Simulation summary

Formula & Space group & Theory & Result \\
\hline
Mg3ZnO4 & P-6m2 & PW91 & atomic volume 11 Å^3/atom \\
Co3 La2 Mn1 Si4 & P-4m2, No. 115 & DFT-PBE & highest spin moment of any atom 0.720 μB \\
ordered InP0.375As0.625 & Amm2, No. 38 & SCAN & theoretical E_gap 0.2 eV \\
Fe3 Mn1 & R-3m, No. 166 & PET-OMat-S (machine-learned potential) & atomic volume 11 Å^3/atom \\